The 197Au nuclear gamma resonance (NGR) spectrum of BaAuSi (space group P2₁3, no. 198) was studied in r²SCAN, where its Mössbauer quadrupole splitting of gold equals 4.45 mm/s, its principal EFG component Vzz at the Au site equals 42.0 ×10²¹ V/m² and its ηQ(Au) equals 0.00.